Simulation summary

Na3AsSe3 (P2_13, #198), under biaxial strain of -1.2% in the (001) plane by DFT-PBEsol → volume 24.1 Å³ per atom
InGaN2 (Cm, #8), +1% uniaxial strain parallel to [001] by GFN1-xTB (tight binding) → volume 15.0 Å³ per atom